DFT results

compound	symmetry	system	experimental value	method	enthalpy of formation [eV per atom]
silver tin diselenide (AgSnSe2)	#141	-	AgSnSe2 (Fm-3m): formation enthalpy -145 kJ/mol (298 K, EMF)	HSEsol	-0.31
KLaMg2Pb2	#129	spin-unpolarized	-	r2SCAN meta-GGA	-0.49
Ni3Bi2Te2	#167	-	-	r2SCAN meta-GGA	0.03
SrMnOF4	P21/m	-	-	r2SCAN+U	-3.09
KHBPO5	#9	-	-	r2SCAN meta-GGA	-2.26
Ra2SiS4	#11	-	-	r2SCANh	-1.87
LiAu3S2	#49	-	-	r2SCAN+rVV10	-0.42
Cs2KNiF6	#139	-	-	r2SCAN+U	-2.67
HgPdSe2	#12	-	-	vdW-DF-cx	-0.22
BaBiAuTe3	#63	-	-	r2SCAN+rVV10	-0.80
TiKrCl3	#194	-	-	r2SCAN meta-GGA	-1.54
TiTa2S6	P-31m	-	-	DFT (PBE)	-1.15
ThClF3	C2/m	-	-	r2SCAN+rVV10	-3.97
stishovite-type beryllium fluoride	-	-	BeF2 (quartz type, P3121): formation enthalpy -1026.8 kJ/mol (298 K)	r2SCAN meta-GGA	-3.24
Cs3AuSn2Sb2	#35	-	-	r2SCAN meta-GGA	-0.33
KPt4Si4	I4/m	-	-	r2SCAN meta-GGA	-0.75
Zr2TiO3	#189	-	-	r2SCAN+U	-2.81
Pd3Se4Cl2	C2/m	-	-	optB86b-vdW	-0.40
CaZr2N2	#166	-	-	r2SCAN meta-GGA	-1.37
TiVSn	#107	-	-	r2SCAN meta-GGA	-0.23
Pd3Bi	#221	-	-	r2SCAN meta-GGA	-0.21
Cr3MoS6	#148	-	-	r2SCAN meta-GGA	-0.95
AcNiF7	#4	-	-	r2SCAN meta-GGA	-2.97
FeBe3	#59	-	-	r2SCAN meta-GGA	-0.08
MgOs2Si	#123	-	-	DFT (PBE)	-0.05
RbSmTe2	R-3m	-	-	DFT (PBE)	-1.41
beta-lead(II) oxide	-	-	formation enthalpy -217.3 kJ/mol, or -1.126 eV/atom (massicot (yellow), 298.15 K)	r2SCAN+rVV10	-1.27
PmAu5Zn	#131	-	-	r2SCAN meta-GGA	-0.50
CeCr2Si2N	#123	-	-	DFT (PBE)	-0.67
YRu4B4	#137	-	-	r2SCAN meta-GGA	-0.49
hexagonal sodium bismuthide	#194	-	formation enthalpy -45.5 kcal/mol (hexagonal, 298 K)	HSE06 hybrid DFT	-0.46
CsLiGeF6	#74	-	-	r2SCAN meta-GGA	-2.88